DFT results

Compound, Symmetry, Case, Functional, Result
In4AsN3, "Cm, monoclinic", -, r2SCAN meta-GGA, density of states within about 0.2 eV of the Fermi level 0.090 states/eV per atom
CdCuSe2, "R3m, rhombohedral", -, DFT (PBEsol), density of states within about 0.2 eV of the Fermi level 0.559 states/eV per atom; mean Fermi velocity 4.161 10⁵ m/s
ZrNiSi2, Pmn21, -0.5% biaxial strain in the (010) plane, AM05, density of states within about 0.2 eV of the Fermi level 0.297 states/eV per atom
Sn5Si3, "P3m1, trigonal", -, DFT (PBE), density of states within about 0.2 eV of the Fermi level 0.164 states/eV per atom
Ni6PtPd, "P4/mmm, tetragonal", -, DFT-LDA, density of states within about 0.2 eV of the Fermi level 1.699 states/eV per atom; spin polarisation near the Fermi level -62.00 %; largest spin moment on one atom 0.731 μB
Ni2TiZrSi4, "Pm, monoclinic", -, DFT-LDA, density of states within about 0.2 eV of the Fermi level 0.328 states/eV per atom
AlPtW6, "Pm-3, cubic", +1.5% biaxial strain in the (001) plane, r2SCAN meta-GGA, density of states within about 0.2 eV of the Fermi level 0.411 states/eV per atom
hexagonal Pd2Ge, -, -, DFT (PBEsol), density of states within about 0.2 eV of the Fermi level 0.239 states/eV per atom